Calculated properties

PET-OMAD-S (machine-learned potential) run on ZnTi3N in P63/mmc, #194 finished: polycrystalline shear modulus in the Voigt-Reuss-Hill approximation = 67.27 GPa, Young's modulus E in the Hill approximation = 173.2 GPa, stiffness matrix element C11 = 250.8 GPa, stiffness matrix element C12 = 78.68 GPa, stiffness matrix element C13 = 74.48 GPa, stiffness matrix element C33 = 265.7 GPa
MACE-MPA-0 (machine-learned potential) run on Pt4PdNi5 in P4/mmm finished: polycrystalline shear modulus in the Voigt-Reuss-Hill approximation = 83.29 GPa, Young's modulus E in the Hill approximation = 221.2 GPa, stiffness matrix element C11 = 333.2 GPa, stiffness matrix element C12 = 134.8 GPa, stiffness matrix element C13 = 180.4 GPa, stiffness matrix element C33 = 268.4 GPa
PET-OMat-S (machine-learned potential) run on V5Se2S2 in C2/m finished: polycrystalline shear modulus in the Voigt-Reuss-Hill approximation = 66.99 GPa, Young's modulus E in the Hill approximation = 165.1 GPa, VRH Poisson's ratio = 0.233, longitudinal wave velocity of the polycrystalline aggregate = 5.736 km s⁻¹, transverse elastic wave velocity in the polycrystal = 3.386 km s⁻¹, θ_D from the mean sound velocity = 452.3 K
EAM (force field) run on Co2ZrMg in Fm-3m, #225 finished: polycrystalline shear modulus in the Voigt-Reuss-Hill approximation = 42.06 GPa, Young's modulus E in the Hill approximation = 114.4 GPa, stiffness matrix element C11 = 161.3 GPa, stiffness matrix element C12 = 123.7 GPa, stiffness matrix element C44 = 71.47 GPa, VRH Poisson's ratio = 0.360